Calculated properties

Within DFT-HSE06, an As dangling bond (backed by one As, one Ga and one In) near the interface of Al2O3 on As-terminated In0.5Ga0.5As(001) (1.4 Å into the In0.5Ga0.5As from interface 2, the lower As-terminated (001) face of In0.5Ga0.5As against Al2O3, total charge 0, reaction: As-H + HF → As-F + H2) (remark: one path at one site in one model; an end point may not be fully relaxed; not checked against measurements) is found to have a reaction energy referenced to isolated reactants, with the products fully separated of 0.46 eV.
A C_{Si}-Va_{N} pair in beta-silicon nitride (N site in a shell of 3 Si, mean radius 1.73 Å, charge states +3 and +2 with net moments of 0 μB and 1 μB respectively) was studied in DFT-r2SCAN (remark: one charge is never the lowest (negative U); such values missed their lab check), where its 1D effective phonon energy ħΩ, charge +3, +3/+2 CCD equals 28 meV, its Franck–Condon shift dFC in charge state +2, from the geometry of charge state +3 equals 1.93 eV, its mean number of phonons emitted (Huang–Rhys factor) on relaxing in charge state +2 from the charge +3 geometry equals 49 and its 1D effective phonon energy ħΩ, charge +2, +3/+2 CCD equals 36 meV.
Within DFT-r2SCAN, an In atom (bonded to 5 O; 2.91 Å from the defect) at interstitial H (charge +1; as a hydroxyl; nearest metals Zn at 2.3 Å, Zn at 2.5 Å, In at 2.6 Å, In at 2.9 Å and Zn at 2.9 Å) in amorphous In-Zn oxide (In:Zn = 1:3) (remark: not checked against measurements; a learned potential made the glass; includes a lasting rearrangement of the glass; without the cell's charged background, about 0.2 eV higher per unit of positive charge; with the core hole its sign may differ) is found to have an In 1s BE shift (initial state only) vs. mean In BE of the defect-free film of -0.16 eV and a ΔEB(In 1s, initial state) with respect to the same site in the defect-free cell of -0.07 eV.
A surface O atom (bonded to 3 Ir, and to Al of the adsorbate; 0.1 Å above the adsorbate-free surface's top heavy atom) beside intact adsorbed Al(NMe2)3 on (2×2) phase of fcc-site O on Ir(111) at 1/4 ML coverage (at a coverage of 0.98/nm²) was studied in r2SCAN+rVV10, where its d(O–Ir) equals 2.12 Å and its d(O–Al_ads) equals 1.79 Å.